Calculations on SrTiO3 (strontium titanate) (No. 99) with r2SCAN+D3(BJ)-ATM yield a formation energy of -3.5 eV/atom. Measurements on SrTiO3 (Pm-3m) find a formation enthalpy of -1672.4 kJ/mol (298 K).